* In5As2Sb3 [R-3m], (11-20) surface, 8.2 Å film: DFT (PBEsol) (remark: doubtful) density of states within about 0.2 eV of the Fermi level 0.431 states/eV per atom
* tetragonal ordered In$_{0.75}$Al$_{0.25}$As [I-42m, #121]: r2SCAN+D3(BJ)-ATM computed widest gap near the Fermi level 0.742 eV, computed gap between filled and empty levels 0.742 eV
* CaAsSe3 [P1], Cl substituting for Se (site 4 of 6), 1 in 18: MS-PBEl (remark: doubtful: it includes the strain energy of another functional's geometry) substitution energy -0.42 eV
* orthorhombic ordered Mg$_{0.4}$Zn$_{0.6}$S [Imm2, #44], (100) surface, 5.8 Å slab: DFT-LDA electron affinity 3.57 eV
* TaPt [Pmma], (001) surface, 9.9 Å film: HSE06 hybrid DFT density of states within about 0.2 eV of the Fermi level 0.598 states/eV per atom
* Hf5Ge3 [P63/mcm]: DFT (PBEsol) density of states within about 0.4 eV of the Fermi level 0.497 states/eV per atom
* monoclinic Ca$_{4}$PAsBr$_{2}$ [P2/m, #10], neutral Ca monovacancy (V$_\text{Ca}$) (next to 1 As, 3 Br and 2 P), vs. pure elements, 32 atoms/cell: r2SCAN meta-GGA formation energy 4.81 eV
* L12 Ni$_{3}$In, Pd replacing Ni (Pd$_\text{Ni}$), 1 of 24 replaced: optPBE-vdW density of states within about 0.4 eV of the Fermi level 1.127 states/eV per atom, spin polarisation near the Fermi level -25.29 %, net spin moment of the cell 5.126 μB, largest spin moment on one atom 0.255 μB